Nb₂Al (space group #139) by OFR2 -> DOS near EF (about ±0.2 eV) 1.068 states/eV per atom, ⟨vF⟩ 2.668 10⁵ m/s
ZrPdAuIn (space group #216), +2% biaxial strain parallel to (111) by vdW-DF-C09 -> DOS near EF (about ±0.2 eV) 0.456 states/eV per atom, ⟨vF⟩ 5.655 10⁵ m/s
Cd₃SeTe₂ (space group #139), pressure: 3 GPa by r2SCAN+rVV10 -> DOS near EF (about ±0.2 eV) 0.292 states/eV per atom
PdCu2Al (space group P4/mmm) by hybrid DFT (HSE06) -> DOS near EF (about ±0.2 eV) 0.287 states/eV per atom, ⟨vF⟩ 9.495 10⁵ m/s
rhombohedral bismuth, +1.5% axial strain along [11-20] at fixed cross-section by hybrid DFT (HSE06) (remark: doubtful: the k-mesh, or the interpolation on it, may be too coarse) -> DOS near EF (about ±0.2 eV) 0.048 states/eV per atom
Y2NBi (space group P4/nmm), +2.25% shear strain between [100] and [001] by DFT (r2SCAN) -> DOS near EF (about ±0.2 eV) 0.067 states/eV per atom, E_strained − E_unstrained 0.859 meV atom⁻¹, σ_shear 0.521 GPa
ordered Sr₀.₂Ca₀.₈Ag (space group #123), -1% biaxial strain parallel to (001) by hybrid DFT (HSE06) -> DOS near EF (about ±0.2 eV) 0.609 states/eV per atom
ordered Hf₀.₂₅Zr₀.₇₅N (space group #12), uniaxially strained by -0.75% along [100] by DFT-PBEsol -> DOS near EF (about ±0.2 eV) 0.311 states/eV per atom, E_strained − E_unstrained 0.756 meV atom⁻¹, uniaxial stress σ (positive in tension) -2.549 GPa
IrO₂ (iridium oxide) (space group #166) by r2SCAN+D3(BJ) -> DOS near EF (about ±0.2 eV) 0.851 states/eV per atom, ⟨vF⟩ 2.416 10⁵ m/s
Sc6C (space group P-31m) by DFT-PBEsol -> DOS near EF (about ±0.2 eV) 1.706 states/eV per atom, Voigt–Reuss–Hill shear modulus 27.25 GPa, aggregate Young's modulus Y (VRH) 71.07 GPa, c11 113.3 GPa, c12 44.59 GPa, c13 27.57 GPa
TiRh6Au2 (space group Immm) by DFT-PBEsol -> DOS near EF (about ±0.2 eV) 1.162 states/eV per atom
ordered SnS₀.₇₅Te₀.₂₅ (space group #12), cell parameters taken from Ge₄S₃Te by BLYP -> DOS near EF (about ±0.2 eV) 0.030 states/eV per atom